Computed values

- orthorhombic ordered Zr0.25Ti1.75N (space group Amm2), under uniaxial strain of +2.4% in the [100] direction: r2SCAN theoretical bandgap 0.00 eV